First-principles data

| Formula | Space group | Case | Theory | Remark | Result |
|---|---|---|---|---|---|
| amorphous SiO2 with a surface OH density of 4.1 nm⁻² | - | I atom (in GeI2; bonded to Ge; one of 2 alike) of the adsorbed product of the step O-H* + O-GeI3* → (O)2GeI2* + HI (earlier: GeI4 binds at O-H and loses I as HI), adsorbate coverage of 0.69 per nm² | r2SCAN ΔSCF on r2SCAN+rVV10 geometries | its lab check passed, but had no case like this; one small patch, and a learned potential made the glass; the surface is metastable, as it has a lower form; the product may have lower forms | E_B(I 3d5/2) (adsorbate-free surface E_vac = 0, calibrated to one experimental line) 626.52 eV |
| a-GaZnO (Ga:Zn = 5:1) | - | Zn atom (bonded to 5 O; to 4 O without the defect; 2.50 Å from the defect) at interstitial H (charge -1; as a hydroxyl; nearest metals Zn at 2.5 Å, Ga at 2.5 Å, Ga at 2.6 Å, Ga at 2.6 Å and Ga at 2.8 Å) | r2SCAN | such values missed their lab check; a learned potential made the glass; metals trap two of the electrons | QCC C_Q for Zn-67 19.4 MHz; electric field gradient asymmetry parameter 0.81 |
| beta-Ga2O3 | C2/m | N on O's site next to interstitial H, on the O site with 3 Ga neighbours at a mean 1.87 Å, net spin 1 μB at charge +1 and 0 μB at charge 0, in a metastable form at charge 0 | DD-r2SCAN + one-dimensional multiphonon theory with HSE06 coupling | one charge is never the lowest (negative U); other routes probably dominate; such values missed their lab check badly, and real capture can be far faster | σ_n (direct multiphonon, 300 K, q = +1) 2e-18 cm² |
| a-InGaZnO (In:Ga:Zn = 1:4:1) | - | In atom (bonded to 5 O; 3.03 Å from the defect) at interstitial H (charge +1; as a hydroxyl; nearest metals Ga at 2.5 Å, Ga at 2.5 Å, Ga at 2.8 Å, Ga at 2.8 Å and In at 3.0 Å) | LAK on r2SCAN geometries | such values missed their lab check, which had only other elements; a learned potential made the glass | ¹¹⁵In NMR quadrupolar coupling parameter C_Q 309 MHz |
| bare 2×2 adatom–rest-atom reconstructed (111) face of Si | - | Cl atom (in ClMoO2; bonded to Mo) of reacted MoO2Cl2 (split into ClMoO2 (on Si) and Cl (on Si)), adsorbate coverage of 0.65 per nm² | HSE06 ΔSCF on r2SCAN+rVV10 geometries | not checked against measurements; the real surface's full reconstruction is left out; other products may be lower | chemical shift ΔE_b of the chlorine 2p3/2 binding energy relative to chlorine bonded to molybdenum in MoO2Cl2 vapour -3.18 eV |
| Ga-vacancy defect near the interface of a pseudomorphically strained Al0.5Ga0.5N epilayer on GaN(0001) | - | 4.2 Å inside GaN from its N-polar (000-1) interface with Al0.5Ga0.5N (interface 2), bonded to 4 N | HISS | one site in one model; the defect moves or rebonds away from this site; the same calculation in HSE06 missed its lab check | Hubbard U of the defect level, U_eff, with q = +3 as the middle charge state 0.88 eV |
| individual iron atom on otherwise adsorbate-free NiSi(010) (Pnma indexing, smallest lattice constant b) | - | - | RPBE | the same calculation in r2SCAN+rVV10 missed its lab check on barriers; probably depends on the cell's size; functionals disagree on its spin; the thin slab distorts; the surface is metastable, as it has a lower form | lowest hopping diffusion barrier 1.049 eV; hopping diffusion barrier along the second easiest direction 1.748 eV |
| wurtzite Al0.67Sc0.33N with Ca on 8.33% of the cation sites and Ti on 8.33% of the cation sites | - | stress-free, one quasi-random Al24Sc16Ti4Ca4N48 cell | LDA | the same calculation in r2SCAN+rVV10 missed its lab check; functionals disagree widely | electromechanical coupling coefficient k_t² 49.1 % |
| Co(CO)4 on Si-terminated CoSi2(111) with 5.4 Co atoms per nm² preadsorbed | - | slab cell with a surface area of 1.12 nm² | rev-vdW-DF2 | an adsorbed state may be short-lived; it may split as it lands | d(Co_ads–Si_surf), shortest 2.43 Å; shortest adsorbate-surface Co-Co bond length 2.56 Å; d(C_ads–Co_surf), shortest 1.84 Å; d(O_ads–Co_surf), shortest 2.00 Å; maximum Co–C bond distance in the adsorbate 1.95 Å; maximum C–O bond distance in the adsorbate 1.23 Å |
| a-InGaZnO (In:Ga:Zn = 1:2:1) | - | O atom (bonded to 3 Ga; 3.76 Å from the defect) at interstitial H (charge +1; as a hydroxyl; nearest metals Ga at 2.4 Å, Ga at 2.4 Å, Zn at 2.6 Å, Zn at 2.7 Å and In at 2.8 Å) | r2SCAN | not checked against measurements; a learned potential made the glass; without the cell's charged background, about 0.2 eV higher per unit of positive charge; with the core hole its sign may differ | initial-state O 1s core-level binding energy shift relative to the O average in the defect-free film 0.00 eV; ΔE_B(O 1s, initial state) with respect to the same site in the defect-free cell -0.01 eV |
| Ru2Al3 | I4/mmm | Zn substituting for Ru (Zn_Ru), element-rich limits at μ_i = μ_i(pure element) or where a vacancy formation energy reaches zero, other compounds neglected | PBEsol on r2SCAN geometries | not checked against measurements | dissolution energy of Zn from bulk Zn (Ru-rich) 1.48 eV; dissolution energy of Zn from bulk Zn (Al-rich) -0.20 eV |
| Nb adatom at a close-packed V(110) step | - | - | transition-state theory on PBEsol | the same calculation in r2SCAN+rVV10 missed its lab check on barriers | hopping rate per path along the step edge, at its foot, at 25 °C 1.3e+09 s⁻¹; hopping rate per path along the step edge, at its foot, at 100 °C 5.7e+09 s⁻¹; hopping rate per path along the step edge, at its foot, at 250 °C 3.2e+10 s⁻¹; hopping rate per path along the step edge, at its foot, at 400 °C 8.3e+10 s⁻¹ |
| AlH2(CH3)(a) → AlH2(a) + CH3(a) at the Al-terminated Ni2Al3(10-11) surface | - | - | r2SCAN+rVV10//rev-vdW-DF2 | the same calculation in rev-vdW-DF2 missed its lab check | transition-state energy relative to the adsorbed reactant 0.75 eV; TS energy vs. gas-phase reactant -1.86 eV |
| (110) face of alpha-PdCl2 | - | reaction Pd(N2H4)* + 2 Cl* → Pd vacancy + PdCl2(N2H4)(g) at a top Pd atom (originally bonded to 4 Cl), 1.55 nm² slab cell | RPBE//r2SCAN+rVV10 | not checked against measurements | etch product desorption energy 1.30 eV |
| 4H-silicon carbide | - | Fe substituting for Si (Fe_Si), Si_h site, net magnetic moment 5 μB when the charge is -1 and 4 μB when it is -2 | r2SCAN | one charge would lose its carrier to a band | offset ΔQ of the potential energy curve minima for charge states -1 and -2 0.43 amu^½ Å; maximum atomic displacement between charge states -1 and -2 0.04 Å |
| a-InGaZnO4 | - | O atom (bonded to 1 In, 2 Ga and 1 Zn; 2.47 Å from the defect) at an O vacancy with one H 2.6 Å away (charge -1; as H on metal; the missing O was bonded to 1 In, 1 Ga and 1 Zn; the metals nearest to the vacant site are In at 1.5 Å, Ga at 1.6 Å, Ga at 2.6 Å, Ga at 3.5 Å and Ga at 3.6 Å) | HSE06 on r2SCAN geometries | such values missed their lab check; a learned potential made the glass; the structure isn't a minimum in HSE06; metals trap two of the electrons, and in HSE06 such forms are almost never as stable as charge +1 | NQCC C_Q for ¹⁷O 1.82 MHz |